Calculated properties

Calculations on the band of the C-H stretch of CH bonded to two C and Hf (10 modes per cell) at the reacting site after the step O-H* + HfCp2Cl2 → O-Hf(C5H5)2Cl* + HCl on α-cristobalite SiO2(101) with 4.9 single silanols per nm² (1.6 nm² cell) with rev-vdW-DF2 (remark: such values missed their lab check in r2SCAN+rVV10; the product may have lower forms) yield a harmonic vibrational frequency (intensity-weighted average) of 3147 cm-1. Calculations on atomic I adsorbed on Ru(0001) precovered with 0.6 cymene per nm² (1.59 nm² cell, cymene: p-cymene) with rev-vdW-DF2 yield a q_Bader(ads) of -0.18 e, a change in work function due to adsorption of -0.12 eV and a highest-frequency harmonic mode of the adsorbate of 128 cm-1. Calculations on oxygen vacancy (V_O) in amorphous indium gallium magnesium oxide with In:Ga:Mg = 1:1:1 (24 sampled sites that can trap electrons, Fermi level at the conduction band minimum) with HSE06 (relaxed in HSE06) (remark: a learned potential made the glass; not checked against measurements) yield a proportion of sites with equilibrium charge state 0 of 92 % and a proportion of sites with equilibrium charge state +2 of 8 %. With r²SCAN with HSE06 band edges, we obtain for the point defect As_{i} in Al7BN8 in Cm (an ordered alloy) (remark: a lower state may be missing; the host's gap may be too narrow) a transition level ε(+1/-1) measured from the VBM of 3.38 eV, a transition level ε(+1/-1) measured down from the CBM of 1.71 eV, a transition level ε(-1/-3) measured from the VBM of 4.25 eV and a transition level ε(-1/-3) measured down from the CBM of 0.84 eV. Calculations on Pd on Al's site in rhombohedral LaAlO3 in R-3c with r²SCAN with HSE06 band edges (remark: such peaks were too low in GaN) yield a PL peak position for radiative hole capture by the 0 charge state of 1.69 eV. Calculations on Pca2₁ HfO2 with 12.5% Y on cation sites and compensating vacancies on 3.12% of O sites, dopants filling adjacent cation planes perpendicular to the b axis in turn (stress-free, Hf28Y4O62 cell, uniform polarization reversal with oxygen crossing the cation planes, through Pbcm) with DFT (LDA) (remark: not checked against measurements) yield an energy barrier to polarisation reversal, ΔEb of 165.4 meV per formula unit, a ΔE between final and initial polarization states, E_final − E_initial, with dopants kept on their original sites of 18.6 meV per formula unit and a Ps = ΔP/2 along the c axis of 69.6 μC/cm². With optB88-vdW//rev-vdW-DF2, we obtain for the reaction TiCpCl3* → TiCl3* + (Cp)* on Al-terminated Al3Ti(110) precovered with 7.1 CH3 per nm² (1.4 nm² cell) (remark: the same calculation in rev-vdW-DF2 missed its lab check on clean surfaces' barriers; an adsorbed state may be short-lived; the layer has a lower arrangement that the search missed; the program warned about an electronic state; the layer rearranges into a lower form than its reference; the search may have missed a lower arrangement of the layer; the layer is metastable; only an estimate, as no saddle converged) a forward activation barrier from the adsorbed reactant of 3.76 eV. Calculations on interstitial C near the interface of SiO2 on the polar faces of 4H-SiC (model 3) (4.8 Å into the amorphous SiO2 from interface 1, the Si face, (0001), of 4H-SiC against SiO2, bonded to 1 O + 1 Si at charge +2, bonded to 1 O + 2 Si at charge -2) with DFT-HSE06 (remark: one site in one model; shallow levels aren't counted; includes a wider rearrangement of the stack; the defect moves or rebonds away from this site; its depth differs with its charge) yield a stable charge state at the VBM of 4H-SiC of 2 e and a stable defect charge in the n-type limit (EF = E_CBM) of 4H-SiC of 0.00 e. With DFT-PBEsol, we obtain for (Bi, Na) co-doped CaTiO3 perovskite (1 Bi and 1 Na on Ca sites per 8 f.u.) (lowest arrangement found, stress-free, space group Pm, pseudocubic axes a ≤ b ≤ c) (remark: not checked against measurements) a lattice constant a of 3.804 Å, a unit-cell dimension b of 3.813 Å, a c-axis length of 3.829 Å and a V_cell/Z of 55.52 Å3. Calculations on S_O near the amorphous HfO2/MoS2 monolayer heterointerface (1.4 Å into the amorphous HfO2 from interface 2, at a site bonded to 3 Hf, Fermi level at the VBM of monolayer MoS2, against orthorhombic S8 and O2 molecules) with r²SCAN+rVV10 (remark: one site in one model; a nearby site is lower; a lower state of another sort isn't counted; includes a wider rearrangement of the stack; not checked against measurements) yield a ΔEf, charge state +3 of -0.03 eV. With rev-vdW-DF2, we obtain for AlI2 on the Al-terminated (10-11) surface of Ni2Al3 (remark: this method missed its lab check; some starts fell apart, so it may be short-lived) a formation energy relative to Al(s), HI(g) and H2(g) of -3.50 eV. Calculations on one Na adatom on free-standing monolayer 1H-MoS2 with two S vacancies, one per face at the closest possible separation, under 6% biaxial tensile strain (where it lands, in a periodic sheet of 79 atoms) with HSE06+rVV10 on r²SCAN+rVV10 geometries yield a highest occupied level relative to vacuum on the atom side of -5.67 eV and a lowest unoccupied eigenvalue aligned to the electrostatic vacuum potential on the atom's side of -4.83 eV. Calculations on the first transition state of the Si-N bond-breaking wet-etch reaction of SiF3-NHSiH3 (SiN_x cluster model) with aqueous OH⁻ (4 further explicit waters, etchant at 1 mol/L, associative path; at this point: Si-O forms and H transfer) with ωB97M-V/SMD//B3LYP-D4 (remark: the vibrations don't confirm a saddle) yield a bond order (Wiberg) of the Si–N linkage to the departing fragment of 0.88, a net atomic charge of the silicon centre from intrinsic atomic orbitals of 2.05 e, a partial charge on the leaving nitrogen from intrinsic atomic orbital analysis of -1.24 e and a Si-O Wiberg bond order (forming bond) of 0.05. With LAK on r²SCAN geometries, we obtain for a Zn atom (bonded to 5 O; 3.21 Å from the defect) at an O vacancy holding one H (charge -1; as H on metal; the missing O was bonded to 1 In, 2 Ga and 1 Zn; nearest metals Ga at 1.5 Å, Zn at 1.7 Å, In at 2.4 Å, Ga at 2.5 Å and Ga at 2.9 Å) in amorphous InGaZnO4 (remark: such values missed their lab check; a learned potential made the glass; it may ionize in a larger cell; metals trap two of the electrons, and in HSE06 such forms are almost never as stable as charge +1) a ⁶⁷Zn quadrupole coupling constant (C_Q) of 16.9 MHz. With r²SCAN+rVV10, we obtain for a polar Pca2_1 Hf0.5Zr0.5O2(111) slab between the (0001) faces of two ruthenium electrodes shorted together (6 cation planes thick, ordered alloy, hcp Ru strained to fit the film, abrupt single-domain model, polarization counted from cubic fluorite, with Sc in place of all the outermost cations and 1/2 O removed for each outermost cation at its top interface, polarized away from the top interface) (remark: not checked against measurements) an Ez in the film (+z along the out-of-plane polarization) of -1.3 MV/cm. With DD-PBE0 on HSE06 geometries, we obtain for interstitial Rh in wurtzite GaN in P63mc (charge +2, spin 1/2, about Cs symmetry, nucleus: Ga with 4 N at 1.92 to 1.96 Å, 3.88 Å from the atom with the most spin) an e²qQ/h for ⁶⁹Ga of 12.1 MHz and an atomic spin population (Voronoi partitioning) of 0.009 electrons. Calculations on the reaction Co(CO)3(NO) → Co(CO)2(NO)* + CO (neutral ligand's displacement) on hydroxylated (0001) surface of α-Al2O3 with a bridging OH density of 15.3 nm⁻² (1.37 nm² cell) with ωB97M-V//r²SCAN+rVV10 (remark: not checked against measurements; its electronic state is in doubt) yield a barrier height referenced to the adsorbed state of 1.21 eV, a relative energy of the transition state (zero = separated reactants) of 0.69 eV, an Ea,rev (from adsorbed products) of 0.76 eV and an overall barrier height, largest energy difference between any state and a later, higher one, counting desorption of 1.21 eV. Calculations on the reaction SiH3(g) + H* → SiH4(g) (abstraction by a radical) at a surface C atom on H-terminated C(001)-2×1 diamond (1.01 nm² cell) with transition-state theory on ωB97M-V//r²SCAN+rVV10 (remark: r2SCAN+rVV10 missed its lab check on barriers) yield a log10 r (r in s⁻¹ per free site), from the gas phase at 1 Torr and 700 °C of 0.8, a log10 r (r in s⁻¹ per free site), from the gas phase at 1 Torr and 900 °C of 1.5 and a log10 r (r in s⁻¹ per free site), from the gas phase at 1 Torr and 1100 °C of 2.0. With CCSD(T) with measured sublimation enthalpies and rev-vdW-DF2's formation energy of the solid, we obtain for the reaction 7/2 [AlH(CH3)2]2(g) + 1/3 [CuI]3(g) → CuAl2(s) + 4 Al(CH3)3(g) + Al(CH3)2I(g) + 7/2 H2(g) a ΔH_298K for the reaction of 1.08 eV. Calculations on MoO2Cl2* + SiCl3* → MoO2Cl* + SiCl4* on Mo5Si3(110) (Si termination) with optB88-vdW//rev-vdW-DF2 (remark: this method puts whole depositions too far uphill) yield a reaction energy E_rxn, non-interacting separate adsorbates of 0.73 eV. With rev-vdW-DF2, we obtain for solid C2F6Te2 (SMILES FC(F)(F)[Te][Te]C(F)(F)F) (molecular crystal, space group P21/c, 4 formula units per primitive cell) (remark: this method missed its lab check on differences between like compounds; this functional's sublimation energies depend on the pseudopotentials) an E_sub (no ZPE or thermal corrections) of 69.4 kJ mol⁻¹, a ΔH_subl at T = 298 K of 64.9 kJ mol⁻¹, an intermolecular cohesive energy (molecules fixed in their crystal conformation) of 72.0 kJ mol⁻¹ and an energy change on relaxing an isolated molecule from its crystal geometry of -2.6 kJ mol⁻¹. Calculations on AlSb (F-43m) with Si replacing 3.12% of the Al atoms (5.4×10²⁰ cm⁻³) (periodic array of neutral dopants, at the undoped r2SCAN+rVV10 lattice, no spin-orbit coupling) with DFT-r2SCAN (remark: not checked against measurements; its carriers are neither clearly free nor bound; the conduction band edge is ill-defined) yield a doping-induced shift of the lowest level of the split conduction band edge of -0.217 eV, a spectral weight carried by the lowest level arising from the conduction-band-edge splitting of 25 %, a conduction band edge shift ΔEc on doping (second-lowest split level) of 0.008 eV and a spectral weight carried by the second-lowest level arising from the conduction-band-edge splitting of 70 %. With r²SCAN + Kubo-Greenwood on PBEsol geometries, we obtain for amorphous-phase Ta45Si30C25 (melt-quenched, atoms at rest) (remark: this method missed its lab check on glasses; some light atoms bonded to each other; a learned potential made the glass) a ρ_res of 191 μΩ cm. With PBEsol on r²SCAN geometries, we obtain for the point defect Ta_{W} in WC (tungsten monocarbide) in P-6m2 (rich limits set by the pure elements or spontaneous vacancies, ignoring other compounds) (remark: not checked against measurements) a Ta impurity formation energy in the W-rich limit, referenced to bulk Ta of -0.11 eV and a Ta impurity formation energy in the C-rich limit, referenced to bulk Ta of -0.60 eV. Calculations on Mg_{B}-C_{B} in hexagonal boron nitride (at the measured lattice, charge +1, spin 1/2, about C1 symmetry, nucleus: B with 3 N at 1.42 to 1.44 Å, 1.42 Å from the atom with the most spin) with DFT-HSE06 yield a boron-11 quadrupole coupling constant (QCC) of 3.75 MHz, an electric field gradient asymmetry parameter of 0.14, an atomic spin population (Voronoi partitioning) of -0.001 electrons, a PAW-sphere s spin population of the atom of -0.003 electrons and a local p-channel spin population (PAW-sphere projection) of -0.006 electrons. Calculations on the decomposition of surface-bound MoO2I2 to surface-bound MoOI2 and O on Mo(321) already carrying 10.8 O adatoms per nm² (1.11 nm² cell) with RPBE//rev-vdW-DF2 (remark: the layer rearranges into a higher form than its reference, and a lower one may exist; it may split as it lands; the barrier may be far too high, as the path may not begin at the reactant's lowest pose; the saddle has no imaginary mode on a rigid slab) yield a forward activation barrier from the adsorbed reactant of 0.66 eV. With ωB97X-V, we obtain for the transition state of the gas-phase protolysis MoHCp(CO)3 + CH3OH → MoH(CH3O)(CO)3 + CpH (singlet path) a length of the forming H–C bond of 1.30 Å and a MBO(H···C) for the bond being formed of 0.58. Calculations on an O atom (neighbours Zn at 1.91 Å (which has 4 O), Zn at 1.96 Å (4 O), Zn at 2.01 Å (4 O), Zn at 2.24 Å (4 O)) in amorphous In-Zn oxide (In:Zn = 1:5) (defect-free, quenched sample 4, 1 eV broadening, energy scale calibrated to ZnO's measured peak) with r²SCAN with a full core hole (remark: such values missed their lab check; a learned potential made the glass) yield an oxygen K-edge XAS onset (0.25 Mb cross-section threshold) of 531.67 eV, a spectral centroid Ec of the oxygen K-edge absorption in the range 528 to 548 eV of 538.42 eV, an O K-edge XAS peak position (1st of 3 peaks) of 534.8 eV, an O K-edge absorption peak energy (2nd of 3 peaks) of 543.4 eV and an energy of the 3rd of 3 peaks in the O K-edge XAS spectrum of 547.2 eV. With r²SCAN+rVV10//rev-vdW-DF2, we obtain for the reaction AlH3(N(CH3)3)* → AlH3* + N(CH3)3* on Ir(111) precovered with 3.1 acac per nm² (1.61 nm² cell, acac: acetylacetonate) (remark: the same calculation in rev-vdW-DF2 missed its lab check on clean surfaces' barriers; the layer has a lower arrangement that the search missed; the barrier may be far too high, as the path may not begin at the reactant's lowest pose; the layer rearranges into a higher form than its reference, and a lower one may exist; the search may have missed a lower arrangement of the layer; only an estimate, as no saddle converged; the clean surface's cell may differ in width; the clean surface's value is doubtful) a ΔETS relative to the clean surface (gas-phase reference for both) of 0.93 eV. With DFT-r2SCAN, we obtain for Ga on As's site at the As core of the Lomer edge dislocation in GaAs (gallium(III) arsenide) in F-43m (Burgers vector 1/2⟨110⟩, line along ⟨110⟩, glide plane (001), core structure: 5/7 ring, one defect per 16.0 Å of line) (remark: this method missed its lab check in Si; may be much too strong, as the cell's other dislocations add to the shear; the crystal between the cell's cores is strongly sheared) a dislocation binding energy of the defect with charge 0, positive if attractive of 1.03 eV. Calculations on a slab model of the orthorhombic Pca21 Hf0.5Zr0.5O2 (010) surface (free-standing, 6 cation layers) (polar axis c, Hf and Zr in alternate planes, with 3 H2O taken up on each face per 27 Å² cell) with one-shot HSE06 on r²SCAN+rVV10 orbitals and geometries (remark: the same calculation in r2SCAN+rVV10 missed its lab check) yield an E_surf (mean of both faces, relative to the crystal and free H2O at 0 K) of -0.3 J/m². With transition-state theory on r²SCAN+rVV10 with PBEsol's prefactor, we obtain for a single Co adatom at a B step (with a triangular microfacet) of Ti(0001) (remark: this method missed its lab check on barriers; the program warned about an electronic state; only a scale, as the barrier is under 3 kT) a rate constant k(400 °C) per path for terrace hops of 2.2e+11 s⁻¹.